Simulation summary

monoclinic As₂Se₃ [C2/m], sodium in an interstitial position | DFT-HSE06 | closest sodium–selenium distance, charge state +1: 2.80 Å
orthorhombic GeAsSe [Pnna], sodium in an interstitial position | DD-RSH-CAM (remark: this charge state isn't settled) | closest sodium–selenium distance, charge state -1: 2.74 Å